First-principles data

tetragonal Cs3KTe2 (space group P-4m2) by PET-OMAD-S (machine-learned potential) => cell volume per atom 53.7 Å³ per atom
tetragonal CaNiC (space group P4_2/mmc) by SevenNet-0 (machine-learned potential) => ΔE_f 0.03 eV per atom
MgHN (space group Ama2) by PBEsol+D3(BJ) => calculated band-gap energy 2.44 eV
α-Ti (space group P63/mmc) by LDA => density of states within about 0.4 eV of the Fermi energy 1.271 states/eV per atom
InGa2AlAs4 (space group Amm2) by HSE06 => cell volume per atom 24.1 Å³ per atom
CuH4WNS4 (space group I-4) by MACE-MPA-0+D3(BJ) (machine-learned potential) => ΔE_f -0.53 eV per atom
tetragonal In2Al3As5 (space group I-4m2), 3 GPa by r²SCAN (remark: without LO-TO splitting) => highest Γ-point phonon frequency 389 cm^-1
rhombohedral NbBTe (space group R-3m) by r2SCAN+D3(BJ)-ATM => cell volume per atom 17.0 Å³ per atom
monoclinic Ba2SnPbO6 (space group C2/m) by GGA-PBEsol (remark: doubtful: the cell and its end members may not have kept one structure) => enthalpy of mixing ΔH_mix from the Imma end members BaPbO3 and BaSnO3 6.916 meV atom⁻¹
Cd3SnS3Te (space group R3m), on the lattice of Cd3ZnS3Te by evGW0@r2SCAN => calculated band-gap energy 1.60 eV
tetragonal AlP (aluminum phosphide) (space group P4_2/mnm), +0.5% equibiaxial strain in (100) by BEEF-vdW => cell volume per atom 21.9 Å³ per atom
Hf3ZrCN3 (space group P4/mmm) by HSE06 => ΔE_f -1.62 eV per atom
zinc-blende cadmium sulfide, uniaxial strain ∥ [001]: -1% by LAK => energy relative to the unstrained structure 0.197 meV atom⁻¹, σ (uniaxial, tension positive) -0.210 GPa
orthorhombic MoW2N6 (space group C222) by GGA-PBEsol => electron effective mass m* 0.23 m₀
trigonal Pb2CdSTe2 (space group P-3m1) by SCAN => calculated lowest direct band-gap energy E_dir 0.981 eV
tetragonal Zr2O (space group P4_2/mnm) by optB88-vdW+U => density of states within about 0.2 eV of the Fermi energy 0.542 states/eV per atom
orthorhombic CoGe2 (cobalt digermanide) (space group Cmce), +1.5% equibiaxial strain in (100) by r²SCAN => cell volume per atom 14.4 Å³ per atom
trigonal Cd4HgZnTe6 (space group P3m1) by B3LYP => cell volume per atom 36.2 Å³ per atom
TaAs2 (space group P6422) by r²SCAN => elastic modulus C33 184.0 GPa, elastic modulus C44 28.95 GPa, Voigt-Reuss-Hill Poisson ratio ν_VRH 0.357, polycrystalline longitudinal sound velocity 4.504 km s⁻¹, transverse sound velocity v_t of the polycrystalline aggregate 2.125 km s⁻¹, Debye temperature from elastic constants 278.3 K
rhombohedral CdGa4P4Se (space group R3m) by PET-OMAD-S (machine-learned potential) (remark: without LO-TO splitting) => highest Γ-point phonon frequency 362 cm^-1
Pb3CdS2Se2 (space group R3m) by LDA => cell volume per atom 24.4 Å³ per atom
monoclinic Fe2RhAu (space group C2/m) by MS-B86bl => density of states within about 0.4 eV of the Fermi energy 0.716 states/eV per atom, DOS spin polarization near E_F -49.18 %, largest local spin magnetic moment μ_spin 3.146 Bohr magnetons
tetragonal MgNi2B2 (space group I4/mmm) by HISS+SOC => calculated band-gap energy 0.00 eV
monoclinic Ga3P2As (space group C2/m) by HSE06 => calculated lowest direct band-gap energy E_dir 1.670 eV